Calculated properties

TiHf2TaSe8 in P2/m by optB88-vdW → density of states within about 0.4 eV of the Fermi level 0.367 states/eV per atom
RuNiGe4 in Fmmm by GAM → density of states within about 0.4 eV of the Fermi level 0.420 states/eV per atom
barium lanthanum zirconium oxide Ba$_2$LaZrO$_6$ in C2/m, neutral V$_\text{O}$ (4-fold site), 30-atom cell by HSE06 → density of states within about 0.4 eV of the Fermi level 0.694 states/eV per atom
Hf$_2$GeSb in R3m by r2SCAN → lattice constant a 3.904 Å, lattice constant c 20.05 Å
Y-Ni-Al compound YNi$_2$Al$_2$ in I4/mmm, (100) surface plane, 8.1 Å film by PBEsol → work function 4.13 eV
rubidium lithium aluminum hydride Rb$_2$LiAlH$_6$ in Fm$\bar{3}$m, (110) surface plane, 8.4 Å film by HISS → ionization energy 5.28 eV
niobium telluride Nb$_2$Te in P4/nmm, 2D slab, 1 layer by r²SCAN+D3(BJ) → cleavage energy 0.67 J/m2
Tl2MnBrCl5 in I4mm by LDA → energy of formation -1.09 eV/atom
NbW$_3$Se$_4$Te$_4$ in P3m1, Ga$_\text{W}$ (site 2 of 3), 1 in 9 by r2SCAN → density of states within about 0.4 eV of the Fermi level 0.393 states/eV per atom
yttrium gallium oxide Y$_3$GaO in Cmcm by r²SCAN+rVV10 → volume 20.9 Å³/atom
Hg-Sn-Bi compound HgSnBi$_2$ in Fm$\bar{3}$m, Ga$_\text{Sn}$, 1 in 8 by r2SCAN → lattice constant a 7.723 Å, mean distance from the doped site to its 8 nearest neighbours 2.988 Å, change in volume per atom -0.024 %
Cu2BiF8 in C2/m by optB88-vdW → net moment 0.00 μB/atom
BaPt$_2$AsSb(010) in P2$_1$/m, 6.9 Å film by r2SCAN → computed band gap 0.00 eV
CaAuAlGe in R3m by r2SCAN → volume 21.5 Å³/atom
strontium iridium cobalt oxide SrIrCoO$_6$ in P312, (11$\bar{2}$0) surface plane, 10.1 Å film by LDA (remark: doubtful: it includes the strain energy of another functional's geometry) → surface energy 1.35 J/m2
Mg-In-Ga compound Mg$_4$In$_5$Ga in P$\bar{1}$, (100) surface plane, 10.2 Å film by LDA → work function 3.98 eV